Sc2NbVO7 (Cm) by PBEsol (remark: doubtful: the cell and its end members may not have kept one structure) => energy of mixing from Sc2V2O7 and Sc2Nb2O7 in the C2/m structure -16.14 meV/atom